Computed values

- BiAu2Pd2, film, in (100) orientation,, thickness: approx. 14 Å, indexing: ordered cell: PBEsol vacuum work function 4.9 eV
- IrB, (100) film, about 8 Å thick, with Co for the outermost Ir: r2SCAN (remark: doubtful) vacuum work function 4.9 eV
- (11-20)-oriented ScYAsTe surface (R3m, rhombohedral), thickness t = 4.0 Å: r²SCAN+D3(BJ)-ATM vacuum work function 3.9 eV
- MnFe5Ni4 (P4mm), (110) surface, 3.4 Å film: PBEsol vacuum work function 4.7 eV